Calculated properties

Compound, Symmetry, Method, Result
BrCaO, C2/m, HSE06+D3, theoretical E_gap 4.8 eV
Ag2CuSr, R3m, PBEsol, Debye temperature from elastic constants 203.6 K